{"compound": "A15 Ta3Sb", "method": "PBEsol", "G [GPa]": 92, "Young modulus [GPa]": 240}